First-principles data

Task: estimate the DFT-PBEsol result for AsGa$_{6}$Sb$_{5}$ in P3m1, #156.
Answer: arithmetic mean of the Voigt and Reuss shear moduli 31.36 GPa, Young's modulus (Voigt–Reuss–Hill average) 78.71 GPa, second-order elastic constant C$_{11}$ 100.3 GPa, second-order elastic constant C$_{12}$ 33.75 GPa, second-order elastic constant C$_{13}$ 26.74 GPa and second-order elastic constant C$_{33}$ 106.5 GPa